H2O* → OH* + H* on Ir(111) precovered with 2.9 PF3/nm², A = 1.03 nm² by harmonic transition-state theory on rev-vdW-DF2 (remark: this method missed its lab check on clean surfaces' barriers) => log10(k_f/s⁻¹) at 200 °C 5.1, log10(k_f/s⁻¹) at 300 °C 6.3, log10(k_f/s⁻¹) at 400 °C 7.1, log10 of the site-normalized backward rate constant in s⁻¹ at unit coverages, 300 °C 8.8
the reaction SiH3CH3* → CH3* + SiH3* on Ni/Si-terminated NiSi(111) precovered with 6.9 Cl per nm², 1.16 nm² cell by harmonic transition-state theory on rev-vdW-DF2 (remark: this method missed its lab check on clean surfaces' barriers; the barrier may be too high, as the path starts above the reactants' lowest state; the saddle has no imaginary mode on a rigid slab; the layer rearranges into a higher form than its reference, and a lower one may exist) => log10(k_f/s⁻¹) at 200 °C -9.7, log10(k_f/s⁻¹) at 300 °C -6.1, log10(k_f/s⁻¹) at 400 °C -3.5, log10(s_r) at 300 °C, with s_r the reactive sticking coefficient without blocking by the layer -19.2